La$_{4}$MgGa intermetallic in Pm, #6; r2SCAN; mean La Bader volume 30.8 Å³; mean Mg Bader volume 28.3 Å³; mean Ga Bader volume 30.4 Å³
Sr$_{2}$Ag$_{6}$Sn intermetallic in P$\bar{3}$m1, #164; r2SCAN; mean Sr Bader volume 19.8 Å³; mean Ag Bader volume 23.1 Å³; mean Sn Bader volume 29.5 Å³
PrMgSn in I4/mmm; r2SCAN; mean Pr Bader volume 24.9 Å³; mean Mg Bader volume 12.1 Å³; mean Sn Bader volume 46.6 Å³
CaZn2Ga4 in C2/m; r2SCAN; mean Ca Bader volume 13.9 Å³; mean Zn Bader volume 16.8 Å³; mean Ga Bader volume 20.4 Å³
CaLa$_{2}$Au$_{3}$ intermetallic in P4/mmm, #123; r2SCAN; mean Ca Bader volume 14.6 Å³; mean La Bader volume 22.3 Å³; mean Au Bader volume 32.1 Å³
Sc$_{6}$SnAs$_{3}$P$_{2}$ in C2/m, #12; r2SCAN; mean Sc Bader volume 11.2 Å³; mean Sn Bader volume 33.5 Å³; mean As Bader volume 30.1 Å³; mean P Bader volume 28.8 Å³
C$_{30}$H$_{24}$N$_{6}$ in P$\bar{1}$, #2; r2SCAN+rVV10; mean C Bader volume 10.2 Å³; mean H Bader volume 6.3 Å³; mean N Bader volume 18.8 Å³
Ir$_{4}$PtGa$_{5}$ intermetallic in P4/mmm, #123; r2SCAN; mean Ir Bader volume 17.9 Å³; mean Pt Bader volume 18.8 Å³; mean Ga Bader volume 10.1 Å³
yttrium iridium boride (Y$_{2}$Ir$_{5}$B$_{2}$) in R$\bar{3}$m, #166; r2SCAN; mean Y Bader volume 14.0 Å³; mean Ir Bader volume 18.7 Å³; mean B Bader volume 6.5 Å³
Sr2CuTaO6 in Fm-3m; r2SCAN; mean Sr Bader volume 15.7 Å³; mean Cu Bader volume 7.3 Å³; mean Ta Bader volume 8.7 Å³; mean O Bader volume 12.4 Å³
dysprosium oxysulfide in P$\bar{3}$m1, #164; r2SCAN; mean Dy Bader volume 14.0 Å³; mean O Bader volume 13.8 Å³; mean S Bader volume 26.1 Å³
C8H20N6O4S2 in P-1; r2SCAN+rVV10; mean C Bader volume 7.8 Å³; mean H Bader volume 3.6 Å³; mean O Bader volume 15.9 Å³; mean N Bader volume 15.5 Å³; mean S Bader volume 30.2 Å³
Sr$_{2}$Ni$_{4}$GeP$_{3}$ in P4mm, #99; r2SCAN; mean Sr Bader volume 17.8 Å³; mean Ni Bader volume 12.9 Å³; mean Ge Bader volume 20.1 Å³; mean P Bader volume 20.7 Å³
VFe2Zn in P4/mmm; r2SCAN; mean V Bader volume 10.1 Å³; mean Fe Bader volume 13.3 Å³; mean Zn Bader volume 13.1 Å³
TlNdSiS$_{4}$ in P2$_{1}$/m, #11; r2SCAN+rVV10; mean Tl Bader volume 30.2 Å³; mean Nd Bader volume 18.9 Å³; mean Si Bader volume 5.3 Å³; mean S Bader volume 29.7 Å³
gold fluoride (Au$_{2}$F) in C2, #5; r2SCAN; mean Au Bader volume 17.7 Å³; mean F Bader volume 11.6 Å³